Simulation summary

Task: estimate the GW (G0W0 from PBE) result for CsAlO2 (Fd-3m).
Answer: calculated bandgap 6.69 eV

Task: estimate the DFT-r2SCAN result for barium strontium tin silicide (Ba₂Sr₂Sn₃Si₅) (Cm) (ε_biax = -3% in the (001) plane, all other strains zero).
Answer: calculated bandgap 0.00 eV

Task: estimate the LDA (VWN) result for an atomically thin sheet of tungsten molybdenum sulfide (WMoS₄) (isotropic in-plane strain of +2.25%).
Answer: calculated bandgap 1.39 eV

Q: What does HSE06@PBE give for SnSi₄Ge₅ (I-4) ([001] axis strained uniaxially by +0.8%)?
A: The calculated bandgap is 1.01 eV.

Q: What does PBE0 give for tin lead iodide (SnPbI₄) (P2/m)?
A: The calculated bandgap is 3.27 eV.

Task: estimate the WC result for yttrium scandium nitride (YSc₂N₃) (C2/m) (ordered, space group C2/m, 44% unlike pairs).
Answer: calculated bandgap 0.00 eV

Q: What does DFT-PBEsol give for SnSiO₄ (P2₁) (under +3.6% shear between [100] and [010])?
A: The calculated bandgap is 2.42 eV.

Q: What does HSE06@PBE give for barium strontium tantalum oxide (Ba₃SrTa₂O₉) (P-3m1) (-3% (0001) biaxial strain)?
A: The calculated bandgap is 5.13 eV.